First-principles data

In8P7N (P3m1) was studied in SCAN (remark: doubtful: it includes the strain energy of another functional's geometry), where its energy of mixing ΔE_mix (reference states: InN and InP, both in space group P63mc) equals 49.03 meV atom⁻¹.
the SmPdZn (10-10) surface (P-62m) (film thickness 6.2 Å) was studied in PBEsol, where its nearest-neighbor distance averaged over all atoms equals 2.731 Å, its slab thickness between the outermost nuclei equals 5.046 Å and its minimum distance between any two atoms equals 2.643 Å.
Te-site Cl in Li2BaSiTe4 (I-42m) (sublattice concentration 1/16) was studied in HSE06, where its theoretical largest eigenvalue gap in the neighborhood of the Fermi level equals 0.969 eV and its theoretical E_LUMO − E_HOMO equals 0.000 eV.
The (10-10) surface of BaNiGe2 (R-3m) (11.7 Å film) was studied in HSE06, where its DOS near EF (about ±0.2 eV) equals 0.247 states/eV per atom.
the CaMnSb2 (100) surface (P4/nmm) (film thickness 4.3 Å) was studied in mBEEF (remark: not the ground state; doubtful), where its electron spin polarization in an energy window around EF equals -31.93 %.
Mg-site Na (site 2 of 2) in magnesium orthovanadate (Cmce) (sublattice concentration 1/6) was studied in r2SCAN, where its total spin magnetic moment of the cell equals 1 μ_B and its largest local magnetic moment (spin contribution) equals 0.228 μ_B.
Within r2SCAN+SOC, the La5P4S (110) surface (I4/mmm) (film thickness 11.9 Å) is found to have a work function φ of 2.9 eV.
Sr2AuZn3 (Fmmm) was studied in r2SCAN, where its DOS near EF (about ±0.4 eV) equals 0.588 states/eV per atom.
A neutral Cu-on-Pt antisite (next to 10 Cu and 2 Pt) in Pt3Cu5 (Cmmm) (periodic cell with 32 atoms) was studied in r2SCAN, where its DOS near EF (about ±0.4 eV) equals 0.581 states/eV per atom.
Within PBEsol, rhombohedral Ni3Se2 (R32) is found to have an enthalpy of formation of -0.3 eV per atom. In the lab, Ni3Se2 (R32) shows a formation enthalpy of -179.5 kJ/mol (298.15 K, direct reaction calorimetry).
Within r2SCAN, Al-site In (3-fold site) in IrAl3 (P6_3/mmc) (x_In = 1.85%) (remark: doubtful: the cells may differ in a second way, such as a distortion that only some of them made, so their differences needn't come from the stated change) is found to have a DOS near EF (about ±0.4 eV) of 0.171 states/eV per atom.
Nb-site Mo in Nb8Fe2PdSb4 (C2) (sublattice concentration 1/16) was studied in optB88-vdW, where its DOS near EF (about ±0.4 eV) equals 0.783 states/eV per atom.